Simulation summary

## Cs2H4InK (space group Cm)
r2SCAN results
hole mass (harmonic mean over directions): 0.493 m_e

## C2N4O4Se3 (space group C2/c), constrained to the C2N4O4S3 lattice
r2SCAN results
hole mass (harmonic mean over directions): 3.814 m_e

## Ta2V2C3 (space group R3m)
PET-OMAD-S (machine-learned potential) results
formation energy: -0.54 eV/atom

## OY3Zr (space group Pm-3m)
r2SCAN results
theoretical band gap: 0.00 eV

## Cs2NiO6Te (space group P-3m1)
evGW@r2SCAN results
theoretical smallest direct gap: 5.243 eV

## Fe2Co5Ni (space group I4/mmm), -2% uniaxial strain along [001]
r2SCAN results
volume: 11.0 Å³/atom

## AgCu2I4 (space group P-42m), (110) in-plane biaxial strain of -1%
MACE-MPA-0 (machine-learned potential) results
volume: 33.2 Å³/atom

## InS2Se2Ta2 (space group Cc), ordered, space group Cc, 71% unlike pairs
PET-OMat-S (machine-learned potential) results
bulk modulus: 27 GPa